Task: estimate the GLLB-SC result for PbSnSSe in Pm (-2% (001) biaxial strain).
Answer: harmonic mean of the directional hole effective masses 0.569 m_e

Q: What does DFT (LDA) give for SnGeC3 in Cm (remark: doubtful: it includes the strain energy of another functional's geometry)?
A: The formation energy from the elements is 1.1 eV per atom.

Q: What does DFT (PBE) give for MgZn3O4 in P3m1 (-2.4% (0001) biaxial strain)?
A: The average volume per atom is 12 Å³/atom.

Task: estimate the DFT (r2SCAN) result for orthorhombic perovskite BaTiO3 (remark: doubtful).
Answer: computed band gap Eg 2.6 eV
Measurements on BaTiO3 (perovskite, P4mm) find a band gap of 3.3 eV (approximate).

Task: estimate the DFT (PBEsol) result for NaSb in P21/c.
Answer: isotropic shear modulus μ (Hill approximation) 8.35 GPa, Young's modulus E in the Hill approximation 22.23 GPa, Voigt-Reuss-Hill Poisson ratio ν_VRH 0.331, polycrystalline P-wave velocity 2.827 km/s and isotropic aggregate VS 1.423 km/s

Task: estimate the PBE+D3(BJ) result for TaWSe4 in P-3m1 (-1.6% uniaxial strain along [1-100]).
Answer: lattice parameter a 3.317 Å, unit-cell parameter c 25.45 Å, density ρ 9.229 g/cc, mean NN distance 2.553 Å, shortest W nearest-neighbour distance 2.537 Å and distance from tungsten to the furthest atom in its first coordination sphere 2.550 Å
When unstrained W0.50Ta0.50Se2 (alloy, CdCl2 type, R-3m) is measured, the density is 8.999 g/cm³ (powder, X-ray density).

Q: What does DFT (PBEsol) give for GeSi5N8 in Pm (uniaxial strain ε = -1.2% along [001])?
A: The average volume per atom is 11 Å³/atom.

Q: What does DFT (r2SCAN) give for antifluorite Li2Te (at a pressure of 2 GPa)?
A: The ε(0) is 7.

Q: What does RPBE give for Zn6O4SeS in P-3m1?
A: The N(E) within ~0.4 eV of EF is 0.091 states/eV per atom.

Q: What does DFT (PBE) give for RbCuMnS2 in I-4m2?
A: The magnetic moment is 1.0 μB/atom.

Task: estimate the DFT (PBEsol) result for PdPtSeTe in Pmm2.
Answer: density ρ 8.872 g/cc, mean NN distance 2.488 Å, lattice parameter a 3.801 Å, b-axis length 3.808 Å, unit-cell parameter c 6.571 Å and ⟨d⟩ from the Se site to its 4 NNs 2.467 Å

Task: estimate the DFT (PBE) result for Sn in Fm-3m (remark: doubtful).
Answer: average Fermi velocity 14.37 10⁵ m/s

Task: estimate the optB88-vdW result for Mo3ReS8 in P-6m2 ((0001)-plane biaxial strain: +2.4%, cell clamped out of plane).
Answer: N(E) within ~0.4 eV of EF 0.279 states/eV per atom

Q: What does DFT (PBEsol) give for Cd2Ta3 in P4/mbm?
A: The N(E) within ~0.2 eV of EF is 0.798 states/eV per atom.

Q: What does GW (G₀W₀@PBE) give for tetragonal ZrO2?
A: The computed minimum vertical band gap is 5.646 eV.
Experiment gives ZrO2 (tetragonal, P42/nmc) a smallest direct gap of 5.87 eV (film, nanostructure, 5 nm layers in Al2O3 nanolaminate, Al2O3 absorption subtracted, optical transmission and reflection).

Q: What does DFT (PBEsol) give for NaZn2BO3F2 in C2 (at a pressure of 5 GPa)?
A: The average volume per atom is 11 Å³/atom.

Task: estimate the PET-MAD-S 1.6 (machine-learned potential) result for HfTiSe4 in Cmmm (remark: without LO-TO splitting).
Answer: highest phonon wavenumber at q = 0 (without LO–TO splitting) 294 cm-1

Task: estimate the DFT (PBEsol) result for Y2GaAlN4 in Pmm2 (cell parameters taken from In2GaAlN4).
Answer: computed minimum vertical band gap 1.432 eV

Task: estimate the HSE06@PBE result for LuAl3O6 in R3 (+2.25% (11-20) biaxial strain).
Answer: computed band gap Eg 6.5 eV

Task: estimate the DFT (PBEsol) result for KLiH2S2 in P-4m2.
Answer: softest optical mode frequency at q = 0 (negative if unstable) -207.4 cm-1

Q: What does DFT (LDA) give for PdP2 in C2/c (+0.5% (001) biaxial strain)?
A: The softest optical mode frequency at q = 0 (negative if unstable) is 117.8 cm-1.

Q: What does DFT (PBE) give for zinc-blende SiGe?
A: The formation energy from the elements is 0.0 eV per atom.

Q: What does optB88-vdW give for Cd6SeTe5 in P3m1?
A: The harmonic mean of the directional hole effective masses is 0.133 m_e.

Q: What does RPBE give for MgZr2P3Cl in P4/mmm?
A: The N(E) within ~0.2 eV of EF is 0.296 states/eV per atom.